Simulation summary

Formula  Symmetry  Functional  Formation enthalpy [eV per atom]
CoPtIrO6  No. 163  r2SCAN+U  -0.85
MgMn5P3  No. 63  r2SCAN  -0.42